First-principles data

| Formula | System | Functional | Remark | Result |
|---|---|---|---|---|
| reaction Ru(Me-amd)2(CO)* → Ru(Me-amd)2* + CO* on Ru(0001) | Me-amd: N,N'-dimethylacetamidinate | optB88-vdW//rev-vdW-DF2 | this method puts whole depositions too far uphill | reaction energy (each species adsorbed separately) -0.13 eV |
| iPrOH adsorbed on amorphous Al2O3 with 7.2 F per nm² | adsorbed as the whole molecule, 0.90 per square nanometre | r2SCAN+rVV10 | one small patch, and a learned potential made the glass; the surface is metastable, as it has a lower form | shortest bond from adsorbate O to surface Al 1.90 Å; largest change in C-O bond length on adsorption 0.061 Å; largest change in C-H bond length on adsorption -0.011 Å; largest change in C-C bond length on adsorption -0.011 Å |
| silanol-terminated SiO₂ (α-cristobalite, (101) face) with 4.9 single ≡Si–OH sites per nm² | V atom (in Cl2OV; bonded to O and 2 Cl, and to O of the surface) of the adsorbed product of the step O-H* + VOCl3 → O-VOCl2* + HCl, coverage 0.61 × 10¹⁴ cm⁻² | r2SCAN+rVV10 | the product may have lower forms | bond length V-O 1.57 Å; shortest bond length V-Cl 2.14 Å; longest bond length V-Cl 2.16 Å; bond length V-O (to the surface) 1.73 Å; height above the adsorbate-free surface's top heavy atom 1.6 Å |
| clean Si(001)-(2×1) apart from the reaction site | reaction SiCl2* → SiCl* + Cl* (decomposition of an adsorbed fragment; the group's Cl moves to a surface Si atom that is bonded to its site) bridging neighbouring atoms of two dimers in one row (Si and Si), lateral cell area of 2.36 nm² | r2SCAN+rVV10 | a state with two lone dangling bonds may have a lower, spin-polarized form | zero-point correction to the reaction energy 0.00 eV |